Calculated properties

Sc4GeC2 (space group Cmcm) by r2SCAN => N(EF) 0.24 per eV per atom
GdYbSe3 (space group Cmcm) by r2SCAN+rVV10 => N(EF) 0.36 per eV per atom